DFT results

Formula & System & Method & Remark & Solute segregation energy with respect to the most stable solute site in bulk Cu (negative for attraction) [eV] \\
\hline
interstitial N solute at the asymmetric 52.2° Σ75 (3 -4 0)/(2 -11 10) boundary in fcc Cu & site ranked 64 of 90 from the most stable by a learned potential, 1.04 solute atoms per nm² & RPBE & not checked against measurements & -0.21 \\